Simulation summary

1. Nb6CuAg3 [Amm2]: PET-OMat-S (machine-learned potential) average volume per atom 17.6 Å^3/atom